Relaxed structures from a DFT study of Mg on Ga's site at the Sb core of the 90° Shockley partial in GaSb (F-43m)

They can include metastable forms and reference structures, such as a clean host or a free molecule. Learned potentials proposed many of the starting structures, and made any amorphous part.

The defect in the dipole's cell (Ga287MgSb288, charge -1), relaxed in r2SCAN:
576
Lattice="21.2393 -21.3152 0.0118 23.7565 21.3152 -0.032 0 0 17.3492" pbc="T T T"
Sb 22.126 -18.207 0.011
Ga 24.599 -17.31 0.011
Sb 24.49 -14.653 0.007
Sb 16.969 -14.644 0.019
Ga 19.474 -13.755 0.014
Ga 26.955 -13.719 0.001
Sb 11.874 -11.068 0.006
Sb 19.445 -11.089 0.01
Sb 26.921 -11.078 -0.001
Ga 21.951 -10.208 0.005
Sb 29.428 -7.564 -0.005
Sb 21.982 -7.547 0.007
Ga 24.488 -6.658 0.002
Ga 31.92 -6.7 0.017
Ga 9.304 -6.616 0.016
Ga 16.984 -6.642 -0.001
Sb 31.971 -4.05 0.018
Sb 9.212 -3.952 0.018
Sb 24.604 -3.997 0.001
Ga 4.15 -3.102 0.017
Ga 19.653 -3.106 0
Ga 27.113 -3.099 -0.007
Sb 20.006 -0.459 0.001
Ga 1.231 0.45 0.033
Sb 22.847 3.104 -0.003
Sb 15.516 3.236 -0.001
Ga 25.371 4.01 -0.004
Ga 17.993 4.057 0.001
Sb 33.111 6.599 0.028
Sb 18.066 6.689 0.005
Sb 25.5 6.667 -0.002
Ga 28.025 7.545 0.003
Ga 20.55 7.565 -0.002
Ga 35.644 7.561 0.016
Sb 13.126 10.183 -0.017
Sb 20.576 10.211 0.002
Sb 28.066 10.21 -0.001
Ga 15.609 11.049 0.027
Ga 23.063 11.107 -0.008
Ga 30.586 11.096 0.013
Sb 23.026 13.762 -0.011
Sb 30.557 13.767 -0.005
Ga 18.055 14.58 -0.013
Ga 25.517 14.656 -0.012
Sb 25.411 17.313 -0.02
Ga 20.409 18.174 -0.021
Sb 3.774 -0.447 0.098
Ga 8.601 0.431 0.077
Ga 33.031 3.895 0.083
Sb 15.584 13.684 0.07
Ga 34.472 -3.248 0.193
Ga 14.947 0.676 0.341
Sb 34.995 -0.674 0.713
Ga 12.659 0.664 1.338
Sb 37.652 -0.625 1.916
Sb 13.228 -3.857 2.002
Sb 11.879 3.156 2.022
Sb 30.628 -11.097 2.144
Ga 13.175 -6.546 2.094
Ga 15.857 -3.043 2.142
Sb 31.053 -0.531 2.121
Ga 26.271 0.46 2.094
Ga 42.511 0.477 2.134
Mg 36.861 3.805 2.142
Ga 7.034 4.055 2.12
Ga 14.288 4.149 2.133
Ga 9.418 7.591 2.095
Sb 21.656 17.283 2.149
Ga 24.122 18.196 2.146
Sb 18.385 -18.19 2.175
Ga 20.873 -17.3 2.18
Sb 20.75 -14.646 2.176
Sb 28.192 -14.621 2.152
Ga 15.631 -13.77 2.179
Ga 23.241 -13.761 2.172
Sb 15.665 -11.087 2.171
Sb 23.199 -11.105 2.17
Ga 33.127 -10.284 2.159
Ga 10.627 -10.156 2.194
Ga 18.181 -10.195 2.18
Ga 25.686 -10.209 2.171
Sb 33.116 -7.659 2.166
Sb 25.708 -7.558 2.169
Sb 10.634 -7.458 2.18
Sb 18.217 -7.524 2.186
Ga 20.742 -6.653 2.178
Ga 28.201 -6.683 2.161
Sb 5.457 -3.968 2.195
Sb 20.864 -3.991 2.184
Sb 28.286 -4.031 2.162
Ga 30.777 -3.178 2.186
Ga 38.005 -3.242 2.168
Ga 23.389 -3.092 2.168
Ga 7.964 -3.018 2.23
Sb 16.411 -0.429 2.243
Sb 23.721 -0.443 2.152
Ga 18.901 0.448 2.202
Ga 5.086 0.458 2.249
Sb 4.601 3.101 2.168
Sb 19.145 3.103 2.172
Sb 26.625 3.106 2.153
Ga 21.64 4.001 2.17
Ga 29.196 3.965 2.163
Sb 29.298 6.64 2.163
Sb 36.883 6.621 2.153
Sb 21.762 6.657 2.167
Sb 14.353 6.759 2.168
Ga 31.849 7.498 2.206
Ga 16.847 7.562 2.175
Ga 24.262 7.561 2.167
Sb 16.856 10.194 2.189
Sb 24.306 10.22 2.165
Sb 31.873 10.198 2.179
Ga 19.331 11.089 2.171
Ga 26.813 11.114 2.165
Sb 19.291 13.734 2.169
Sb 26.79 13.777 2.16
Ga 21.767 14.633 2.16
Ga 29.298 14.682 2.167
Sb 23.774 20.853 2.156
Ga 35.59 -6.807 2.279
Sb 34.156 2.943 2.301
Sb 35.566 -4.177 2.38
Sb 7.676 -0.355 2.414
Ga 33.475 0.415 2.598
Sb 12.669 -0.378 3.87
Ga 12.079 -2.972 4.226
Sb 41.245 -0.474 4.247
Ga 38.69 0.471 4.238
Ga 10.675 4.109 4.22
Sb 10.657 6.737 4.249
Sb 22.134 -18.203 4.347
Ga 24.607 -17.306 4.349
Sb 16.966 -14.657 4.331
Sb 24.482 -14.657 4.341
Ga 19.472 -13.766 4.341
Ga 26.959 -13.768 4.335
Sb 19.447 -11.102 4.34
Sb 26.906 -11.123 4.335
Ga 29.387 -10.254 4.319
Ga 14.395 -10.154 4.328
Ga 21.953 -10.218 4.339
Sb 21.987 -7.558 4.339
Sb 29.379 -7.623 4.33
Sb 14.412 -7.459 4.304
Ga 31.879 -6.851 4.334
Ga 24.487 -6.659 4.336
Sb 31.878 -4.237 4.331
Sb 24.603 -4.003 4.333
Ga 19.618 -3.083 4.349
Ga 27.106 -3.11 4.329
Sb 3.759 -0.457 4.35
Sb 27.369 -0.456 4.308
Ga 29.855 0.444 4.25
Ga 1.25 0.459 4.325
Sb 15.435 3.101 4.276
Sb 22.861 3.105 4.335
Sb 8.209 3.229 4.322
Ga 17.92 3.985 4.335
Ga 25.386 4.006 4.326
Ga 40.856 3.99 4.333
Sb 18.035 6.639 4.341
Sb 25.515 6.67 4.329
Ga 20.524 7.532 4.334
Ga 35.647 7.541 4.312
Ga 13.129 7.602 4.335
Ga 28.041 7.559 4.327
Sb 13.12 10.224 4.341
Sb 20.561 10.184 4.333
Sb 28.091 10.233 4.328
Ga 23.048 11.091 4.334
Ga 30.617 11.142 4.336
Sb 23.014 13.746 4.33
Sb 30.623 13.833 4.328
Ga 18.055 14.602 4.346
Ga 25.503 14.641 4.325
Sb 25.388 17.296 4.317
Ga 20.416 18.195 4.315
Sb 11.876 -11.082 4.367
Ga 16.958 -6.604 4.353
Ga 9.389 -6.494 4.358
Sb 39.218 -4.067 4.358
Sb 17.045 -3.932 4.364
Sb 9.413 -3.784 4.359
Ga 4.116 -3.116 4.35
Sb 19.986 -0.438 4.424
Ga 15.153 0.43 4.391
Ga 22.534 0.454 4.361
Sb 30.392 3.063 4.378
Sb 38.371 3.086 4.352
Sb 33.105 6.589 4.403
Ga 15.62 11.034 4.367
Sb 15.605 13.66 4.408
Ga 34.287 -3.286 4.544
Ga 33.004 3.884 4.464
Ga 8.791 0.662 4.689
Sb 33.788 -0.697 5.061
Ga 11.073 0.653 5.692
Sb 31.143 -0.676 6.264
Sb 37.66 -0.519 6.432
Ga 42.503 0.457 6.419
Sb 11.821 3.142 6.368
Ga 9.429 7.574 6.439
Sb 18.397 -18.202 6.521
Ga 20.882 -17.308 6.525
Sb 20.743 -14.651 6.513
Sb 28.19 -14.613 6.519
Ga 15.703 -13.752 6.501
Ga 23.237 -13.768 6.513
Sb 15.674 -11.077 6.491
Sb 23.191 -11.112 6.512
Sb 30.631 -11.105 6.485
Ga 33.117 -10.253 6.521
Ga 10.622 -10.152 6.529
Ga 18.194 -10.2 6.506
Ga 25.679 -10.221 6.502
Sb 25.696 -7.572 6.506
Sb 33.108 -7.628 6.531
Sb 10.632 -7.459 6.528
Sb 18.228 -7.536 6.503
Ga 20.751 -6.659 6.506
Ga 28.188 -6.712 6.501
Ga 13.17 -6.55 6.494
Sb 28.249 -4.07 6.504
Sb 5.431 -4.003 6.509
Sb 20.875 -4.001 6.502
Sb 13.216 -3.858 6.483
Ga 30.739 -3.276 6.481
Ga 37.96 -3.177 6.512
Ga 23.4 -3.102 6.504
Ga 7.924 -3.046 6.507
Sb 23.744 -0.454 6.519
Ga 26.249 0.476 6.499
Sb 4.601 3.114 6.508
Sb 19.121 3.092 6.508
Sb 26.595 3.12 6.513
Ga 14.304 4.006 6.461
Ga 21.631 3.988 6.5
Ga 29.14 4.005 6.511
Ga 37.085 3.968 6.52
Ga 7.045 4.068 6.519
Sb 21.756 6.648 6.502
Sb 36.951 6.647 6.487
Sb 14.33 6.655 6.483
Sb 29.282 6.668 6.508
Ga 16.816 7.527 6.51
Ga 24.26 7.545 6.498
Ga 31.827 7.538 6.533
Sb 16.843 10.167 6.533
Sb 24.303 10.205 6.499
Sb 31.863 10.223 6.516
Ga 19.326 11.06 6.502
Ga 26.809 11.095 6.497
Sb 19.3 13.705 6.498
Sb 26.778 13.757 6.492
Ga 21.765 14.641 6.497
Ga 29.283 14.653 6.491
Sb 21.66 17.297 6.489
Ga 24.131 18.206 6.487
Sb 23.809 20.867 6.465
Ga 35.595 -6.805 6.582
Sb 35.564 -4.178 6.649
Ga 15.809 -3.003 6.556
Sb 7.337 -0.431 6.612
Ga 4.857 0.452 6.556
Ga 18.672 0.452 6.583
Sb 34.533 3.071 6.62
Sb 16.069 -0.344 6.739
Ga 35.235 0.496 6.934
Sb 11.073 -0.409 8.201
Ga 38.898 0.432 8.546
Ga 30.136 0.452 8.546
Sb 14.444 -7.518 8.639
Ga 11.711 -3.001 8.552
Sb 27.548 -0.457 8.598
Sb 41.385 -0.467 8.621
Sb 30.474 3.093 8.635
Ga 10.69 4.089 8.556
Sb 10.649 6.715 8.606
Ga 13.133 7.557 8.648
Sb 22.14 -18.207 8.692
Ga 24.61 -17.308 8.688
Sb 24.492 -14.652 8.681
Sb 16.974 -14.643 8.68
Ga 19.484 -13.755 8.685
Ga 26.957 -13.718 8.676
Sb 11.882 -11.099 8.693
Sb 19.443 -11.091 8.682
Sb 26.922 -11.077 8.674
Ga 14.407 -10.198 8.665
Ga 21.952 -10.209 8.68
Ga 29.413 -10.209 8.654
Sb 29.427 -7.564 8.67
Sb 21.983 -7.548 8.682
Ga 24.49 -6.657 8.678
Ga 31.919 -6.702 8.692
Ga 9.303 -6.614 8.695
Ga 16.982 -6.648 8.675
Sb 31.966 -4.052 8.692
Sb 39.209 -4.106 8.655
Sb 9.212 -3.951 8.694
Sb 17.102 -3.986 8.669
Sb 24.608 -3.996 8.678
Ga 4.151 -3.102 8.692
Ga 19.651 -3.108 8.676
Ga 27.118 -3.097 8.67
Sb 20.005 -0.461 8.677
Ga 1.235 0.448 8.71
Ga 22.516 0.456 8.662
Sb 8.274 3.11 8.655
Sb 22.843 3.104 8.677
Sb 38.354 3.059 8.691
Sb 15.514 3.236 8.673
Ga 33.088 3.904 8.733
Ga 25.365 4.011 8.679
Ga 40.854 4.01 8.661
Ga 17.991 4.057 8.675
Sb 33.103 6.601 8.696
Sb 18.065 6.689 8.68
Sb 25.499 6.667 8.675
Ga 28.024 7.547 8.678
Ga 35.639 7.516 8.657
Ga 20.55 7.566 8.672
Sb 13.126 10.183 8.657
Sb 20.575 10.211 8.675
Sb 28.064 10.211 8.675
Ga 15.61 11.047 8.701
Ga 23.062 11.108 8.667
Ga 30.584 11.095 8.687
Sb 15.584 13.682 8.743
Sb 23.025 13.763 8.665
Sb 30.557 13.766 8.67
Ga 18.056 14.572 8.66
Ga 25.517 14.656 8.662
Sb 25.412 17.313 8.656
Ga 20.403 18.184 8.656
Sb 3.777 -0.447 8.774
Ga 8.602 0.432 8.751
Ga 34.467 -3.259 8.864
Ga 14.946 0.677 9.015
Sb 34.986 -0.679 9.365
Ga 12.658 0.664 10.013
Sb 37.624 -0.659 10.589
Sb 13.226 -3.86 10.677
Sb 11.878 3.156 10.696
Sb 28.193 -14.62 10.827
Ga 23.247 -13.757 10.847
Sb 15.651 -11.112 10.845
Sb 23.202 -11.101 10.845
Sb 30.629 -11.097 10.819
Ga 33.128 -10.286 10.834
Ga 25.69 -10.204 10.846
Sb 33.115 -7.661 10.841
Sb 25.715 -7.552 10.844
Ga 28.209 -6.673 10.836
Ga 13.174 -6.55 10.769
Sb 28.303 -4.017 10.838
Ga 38.003 -3.272 10.841
Ga 23.389 -3.094 10.843
Ga 15.855 -3.046 10.816
Sb 31.105 -0.496 10.799
Sb 23.724 -0.445 10.827
Ga 26.275 0.461 10.769
Ga 42.51 0.47 10.812
Sb 4.612 3.102 10.842
Sb 19.14 3.103 10.847
Sb 26.634 3.106 10.828
Ga 36.944 3.855 10.839
Ga 21.633 4.003 10.845
Ga 29.211 3.964 10.836
Ga 7.043 4.057 10.794
Ga 14.287 4.149 10.807
Sb 29.299 6.64 10.838
Sb 36.886 6.566 10.83
Sb 21.761 6.657 10.842
Sb 14.352 6.758 10.843
Ga 9.419 7.591 10.77
Ga 16.846 7.562 10.85
Ga 24.26 7.562 10.842
Sb 24.305 10.221 10.84
Ga 19.332 11.086 10.845
Ga 26.81 11.116 10.84
Sb 19.293 13.73 10.843
Sb 26.789 13.778 10.835
Ga 21.766 14.637 10.834
Ga 29.298 14.682 10.841
Sb 21.654 17.288 10.823
Ga 24.122 18.195 10.821
Sb 23.775 20.852 10.831
Sb 18.398 -18.193 10.85
Ga 20.887 -17.296 10.855
Sb 20.755 -14.643 10.85
Ga 15.661 -13.804 10.853
Ga 10.628 -10.167 10.868
Ga 18.175 -10.213 10.855
Sb 10.635 -7.466 10.855
Sb 18.21 -7.538 10.861
Ga 20.738 -6.66 10.852
Sb 5.459 -3.968 10.869
Sb 20.862 -3.996 10.859
Ga 30.797 -3.154 10.863
Ga 7.964 -3.015 10.905
Sb 16.409 -0.43 10.917
Ga 18.898 0.447 10.877
Ga 5.091 0.458 10.923
Ga 31.849 7.499 10.881
Sb 16.856 10.193 10.864
Sb 31.872 10.197 10.853
Ga 35.589 -6.813 10.953
Sb 34.29 3.01 10.969
Sb 35.558 -4.183 11.054
Sb 7.679 -0.354 11.089
Ga 33.554 0.444 11.289
Sb 12.668 -0.378 12.544
Ga 12.079 -2.972 12.899
Sb 41.227 -0.464 12.92
Ga 38.647 0.448 12.875
Ga 29.871 0.45 12.918
Ga 10.677 4.109 12.896
Sb 10.658 6.737 12.924
Sb 22.15 -18.204 13.015
Ga 24.62 -17.303 13.02
Sb 16.972 -14.657 13.02
Sb 24.485 -14.655 13.017
Ga 19.483 -13.767 13.018
Ga 26.962 -13.766 13.01
Sb 11.883 -11.11 13.03
Sb 19.447 -11.104 13.017
Sb 26.909 -11.12 13.009
Ga 29.39 -10.251 12.994
Ga 14.395 -10.163 13.006
Ga 21.954 -10.218 13.014
Sb 21.988 -7.558 13.013
Sb 29.382 -7.619 13.004
Sb 14.41 -7.467 12.977
Ga 31.882 -6.847 13.009
Ga 24.49 -6.658 13.01
Ga 16.956 -6.609 13.027
Ga 9.388 -6.492 13.028
Sb 31.882 -4.231 13.007
Sb 39.22 -4.078 13.033
Sb 24.607 -4.002 13.006
Sb 17.043 -3.936 13.037
Sb 9.412 -3.783 13.031
Ga 4.117 -3.117 13.024
Ga 19.616 -3.086 13.023
Ga 27.112 -3.107 13.003
Sb 3.763 -0.458 13.023
Sb 27.382 -0.453 12.978
Ga 1.256 0.457 12.998
Ga 22.532 0.454 13.032
Sb 15.433 3.101 12.951
Sb 22.859 3.105 13.005
Sb 30.438 3.064 13.035
Sb 38.324 3.093 12.979
Sb 8.211 3.23 12.999
Ga 17.918 3.986 13.01
Ga 25.384 4.006 12.994
Ga 40.852 3.996 12.981
Sb 18.034 6.639 13.016
Sb 25.515 6.67 13.002
Ga 20.523 7.533 13.009
Ga 35.641 7.499 13.021
Ga 13.129 7.602 13.01
Ga 28.042 7.56 13.001
Sb 13.12 10.223 13.016
Sb 20.561 10.184 13.009
Sb 28.09 10.234 13.001
Ga 15.62 11.033 13.042
Ga 23.047 11.092 13.009
Ga 30.615 11.141 13.012
Sb 23.014 13.747 13.003
Sb 30.623 13.832 13.002
Ga 18.056 14.593 13.021
Ga 25.504 14.641 13
Sb 25.389 17.296 12.991
Ga 20.411 18.201 12.988
Sb 19.984 -0.439 13.097
Ga 15.151 0.43 13.065
Sb 33.098 6.59 13.084
Sb 15.604 13.659 13.083
Ga 34.29 -3.283 13.222
Ga 33.073 3.891 13.159
Ga 8.792 0.663 13.364
Sb 33.804 -0.689 13.751
Ga 11.073 0.652 14.368
Sb 31.148 -0.67 14.939
Sb 11.821 3.141 15.045
Sb 37.656 -0.528 15.096
Ga 42.503 0.455 15.092
Ga 14.304 4.006 15.137
Ga 9.429 7.574 15.114
Sb 23.81 20.866 15.133
Sb 18.402 -18.203 15.172
Ga 20.885 -17.307 15.177
Sb 20.744 -14.651 15.193
Sb 28.19 -14.613 15.195
Ga 15.704 -13.751 15.192
Ga 23.237 -13.767 15.189
Sb 15.674 -11.076 15.17
Sb 23.192 -11.111 15.186
Sb 30.631 -11.105 15.16
Ga 33.117 -10.253 15.196
Ga 10.621 -10.151 15.189
Ga 18.194 -10.2 15.184
Ga 25.68 -10.22 15.176
Sb 25.697 -7.57 15.181
Sb 33.108 -7.628 15.205
Sb 10.631 -7.459 15.191
Sb 18.229 -7.536 15.177
Ga 20.752 -6.659 15.18
Ga 28.19 -6.71 15.176
Ga 13.17 -6.549 15.166
Sb 28.252 -4.067 15.179
Sb 5.431 -4.003 15.183
Sb 20.875 -4.001 15.175
Sb 13.216 -3.858 15.155
Ga 30.743 -3.271 15.158
Ga 37.96 -3.183 15.179
Ga 23.4 -3.101 15.176
Ga 7.924 -3.046 15.18
Ga 15.809 -3.003 15.229
Sb 23.744 -0.453 15.188
Ga 4.857 0.453 15.231
Ga 26.249 0.476 15.165
Sb 4.601 3.115 15.184
Sb 19.121 3.092 15.181
Sb 26.599 3.12 15.172
Ga 21.631 3.988 15.172
Ga 29.146 4.004 15.161
Ga 37.092 3.97 15.204
Ga 7.045 4.068 15.195
Sb 21.756 6.648 15.176
Sb 36.952 6.649 15.192
Sb 14.33 6.655 15.158
Sb 29.282 6.668 15.179
Ga 16.816 7.527 15.185
Ga 24.26 7.545 15.171
Ga 31.827 7.537 15.226
Sb 16.843 10.168 15.208
Sb 24.303 10.205 15.173
Sb 31.863 10.223 15.189
Ga 19.326 11.06 15.179
Ga 26.809 11.095 15.172
Sb 19.3 13.704 15.176
Sb 26.778 13.757 15.167
Ga 21.765 14.64 15.169
Ga 29.283 14.653 15.165
Sb 21.661 17.296 15.158
Ga 24.132 18.205 15.16
Ga 35.594 -6.805 15.257
Sb 35.563 -4.178 15.328
Sb 7.337 -0.431 15.286
Ga 18.671 0.452 15.256
Sb 34.538 3.075 15.333
Sb 16.069 -0.344 15.412
Ga 35.241 0.497 15.635
Sb 11.072 -0.409 16.876
Ga 11.711 -3.002 17.226
Ga 30.119 0.449 17.218
Ga 38.929 0.432 17.18
Ga 10.688 4.089 17.232
Ga 14.407 -10.188 17.343
Ga 29.412 -10.209 17.328
Sb 14.446 -7.51 17.312
Sb 39.207 -4.097 17.332
Sb 17.103 -3.982 17.343
Sb 27.536 -0.459 17.268
Sb 41.4 -0.483 17.293
Ga 22.518 0.457 17.333
Sb 38.418 3.027 17.307
Sb 8.272 3.109 17.332
Sb 30.436 3.092 17.297
Ga 40.866 4.004 17.304
Sb 10.649 6.715 17.281
Ga 13.133 7.557 17.323
